A Zn atom (bonded to 4 O; 3.77 Å from the defect) at an O vacancy (charge +2; the missing O was bonded to 2 Ga and 1 Zn; nearest metals Ga at 2.1 Å, Zn at 2.4 Å, Zn at 3.1 Å, Ga at 3.2 Å and Zn at 3.5 Å) in amorphous In-Ga-Zn oxide (In:Ga:Zn = 1:1:2) was studied in HSE06 on r2SCAN geometries (remark: such values missed their lab check; a learned potential made the glass), where its ⁶⁷Zn quadrupole coupling constant (C_Q) equals 14.7 MHz. Within HSE06 on r2SCAN geometries, a Zn atom (bonded to 5 O at 2.02 to 2.33 Å) in amorphous In-Ga-Zn-O (In:Ga:Zn = 1:1:4) (no defects, quench #1) (remark: such values missed their lab check; a learned potential made the glass) is found to have a ⁶⁷Zn quadrupole coupling constant (C_Q) of 8.4 MHz. Within HSE06 on r2SCAN geometries, a Zn atom (bonded to 4 O; 2.51 Å from the defect) at interstitial H (charge +1; as a hydroxyl; nearest metals Zn at 2.5 Å, Zn at 2.7 Å, Zn at 2.8 Å, In at 2.9 Å and Ga at 3.6 Å) in amorphous In-Ga-Zn oxide (In:Ga:Zn = 4:2:3) (remark: such values missed their lab check; a learned potential made the glass) is found to have a ⁶⁷Zn quadrupole coupling constant (C_Q) of 25.9 MHz. A Zn atom (bonded to 4 O; 3.34 Å from the defect) at an O vacancy holding one H (charge +1; as H on metal; the missing O was bonded to 1 In, 2 Ga and 1 Zn; nearest metals Ga at 2.0 Å, Ga at 2.0 Å, Zn at 2.1 Å, In at 2.4 Å and Zn at 3.7 Å) in amorphous InGaZnO4 of low density (5.24 g/cm³) was studied in LAK on r2SCAN geometries (remark: such values missed their lab check; a learned potential made the glass; the structure isn't a minimum in HSE06), where its ⁶⁷Zn quadrupole coupling constant (C_Q) equals -24.0 MHz. A Zn atom (neighbours O at 2.01, 2.09 and 2.13 Å; H at 1.76 and 1.85 Å; nearest metal Zn at 2.88 Å; 1.74 Å from the defect) at an O vacancy holding two H (charge 0; as two H on metals; the missing O was bonded to 4 In and 1 Zn; nearest metals Zn at 1.7 Å, In at 2.4 Å, In at 2.6 Å, In at 2.7 Å and In at 2.7 Å) in amorphous ternary oxide containing indium and zinc in a mole ratio of 5 to 1 was studied in LAK on r2SCAN geometries (remark: such values missed their lab check; a learned potential made the glass), where its ⁶⁷Zn quadrupole coupling constant (C_Q) equals -15.2 MHz and its EFG asymmetry parameter η equals 0.71. A Zn atom (bonded to 4 O; 3.31 Å from the defect) at an O vacancy (charge 0; the missing O was bonded to 2 Ga and 2 Zn; nearest metals Ga at 1.6 Å, Ga at 1.7 Å, Zn at 2.6 Å, Zn at 2.8 Å and Zn at 3.3 Å) in amorphous ternary oxide containing gallium and zinc in a mole ratio of 1 to 2 was studied in DFT (r2SCAN) (remark: such values missed their lab check; a learned potential made the glass; includes a lasting rearrangement of the glass), where its ⁶⁷Zn quadrupole coupling constant (C_Q) equals 23.8 MHz and its EFG asymmetry parameter η equals 0.80. A Zn atom (bonded to 4 O at 1.95 to 2.05 Å) in amorphous ternary oxide containing indium and zinc in a mole ratio of 1 to 3 (no defects, quench #2) was studied in r2SCAN with semicore states (remark: such values missed their lab check; a learned potential made the glass), where its ⁶⁷Zn quadrupole coupling constant (C_Q) equals 20.3 MHz. A Zn atom (bonded to 4 O; 3.63 Å from the defect) at an O vacancy holding one H (charge +1; as H on metal; the missing O was bonded to 1 In, 2 Ga and 1 Zn; nearest metals Ga at 1.8 Å, Ga at 2.1 Å, In at 2.2 Å, Zn at 2.4 Å and Zn at 3.6 Å) in amorphous In-Ga-Zn-O (In:Ga:Zn = 1:2:1) was studied in LAK on r2SCAN geometries (remark: such values missed their lab check; a learned potential made the glass), where its ⁶⁷Zn quadrupole coupling constant (C_Q) equals -22.8 MHz. A Zn atom (bonded to 5 O; 3.65 Å from the defect) at interstitial H (charge +1; as a hydroxyl; nearest metals Ga at 2.4 Å, Ga at 2.4 Å, In at 2.9 Å, In at 3.1 Å and Ga at 3.1 Å) in amorphous In-Ga-Zn oxide (In:Ga:Zn = 2:2:1) was studied in DFT (r2SCAN) (remark: such values missed their lab check; a learned potential made the glass), where its ⁶⁷Zn quadrupole coupling constant (C_Q) equals 21.9 MHz and its EFG asymmetry parameter η equals 0.32. A Zn atom (bonded to 4 O at 1.95 to 2.00 Å) (the lower in coupling of 2 such) in amorphous In-Ga-Zn oxide (In:Ga:Zn = 5:1:6) (defect-free, quenched sample 1) was studied in DFT (r2SCAN) (remark: such values missed their lab check; a learned potential made the glass), where its ⁶⁷Zn quadrupole coupling constant (C_Q) equals -7.7 MHz and its EFG asymmetry parameter η equals 0.73. Within HSE06 on r2SCAN geometries, a Zn atom (bonded to 4 O; 2.46 Å from the defect) at interstitial H (charge -1; as a hydroxyl; nearest metals Zn at 2.4 Å, Zn at 2.5 Å, In at 2.6 Å, In at 2.6 Å and In at 2.7 Å) in amorphous In-Ga-Zn-O (In:Ga:Zn = 2:1:3) (remark: such values missed their lab check; a learned potential made the glass; metals trap two of the electrons, and in HSE06 such forms are almost never as stable as charge +1; includes a lasting rearrangement of the glass; the sign means little, as η is near 1) is found to have a ⁶⁷Zn quadrupole coupling constant (C_Q) of 17.1 MHz. A Zn atom (bonded to 4 O; 3.98 Å from the defect) at an O vacancy holding one H (charge -1; as H on metal; the missing O was bonded to 4 Zn; nearest metals Zn at 1.8 Å, Zn at 1.9 Å, Zn at 2.2 Å, Zn at 2.8 Å and Zn at 3.4 Å) in amorphous ternary oxide containing indium and zinc in a mole ratio of 1 to 5 was studied in DFT (r2SCAN) (remark: such values missed their lab check; a learned potential made the glass; it may ionize in a larger cell; metals trap two of the electrons, and in HSE06 such forms are almost never as stable as charge +1), where its ⁶⁷Zn quadrupole coupling constant (C_Q) equals -26.3 MHz and its EFG asymmetry parameter η equals 0.64. A Zn atom (bonded to 3 O and 1 H; to 4 O without the defect; 1.81 Å from the defect) at an O vacancy holding one H (charge +1; as H on metal; the missing O was bonded to 2 In and 2 Zn; nearest metals Zn at 1.8 Å, Zn at 2.0 Å, In at 2.3 Å, In at 2.6 Å and Ga at 3.4 Å) in amorphous In-Ga-Zn-O (In:Ga:Zn = 2:1:1) was studied in DFT (r2SCAN) (remark: such values missed their lab check; a learned potential made the glass), where its ⁶⁷Zn quadrupole coupling constant (C_Q) equals -15.0 MHz and its EFG asymmetry parameter η equals 0.86. A Zn atom (with a share of the trapped electrons; neighbours O at 2.02, 2.03 and 2.22 Å; nearest metal Zn at 2.36 Å; 3.41 Å from the defect) at interstitial H (charge -1; as a hydroxyl; nearest metals Zn at 2.5 Å, Zn at 2.5 Å, Zn at 2.6 Å, Zn at 2.8 Å and Zn at 3.0 Å) in amorphous In-Ga-Zn-O (In:Ga:Zn = 1:3:6) was studied in HSE06 on r2SCAN geometries (remark: such values missed their lab check; a learned potential made the glass; it may ionize in a larger cell; metals trap two of the electrons, and in HSE06 such forms are almost never as stable as charge +1), where its ⁶⁷Zn quadrupole coupling constant (C_Q) equals -26.2 MHz and its EFG asymmetry parameter η equals 0.67. A Zn atom (bonded to 4 O at 1.95 to 2.01 Å) in amorphous In-Ga-Zn oxide (In:Ga:Zn = 3:1:2) (defect-free, quenched sample 5) was studied in DFT (r2SCAN) (remark: such values missed their lab check; a learned potential made the glass; the sign means little, as η is near 1), where its ⁶⁷Zn quadrupole coupling constant (C_Q) equals -12.0 MHz and its EFG asymmetry parameter η equals 0.96.